Task: estimate the r²SCAN result for 2H Cu3Al martensite.
Answer: reflectance at 555 nm 70 % and contrast of the reflectance between polarisations at 555 nm 23 points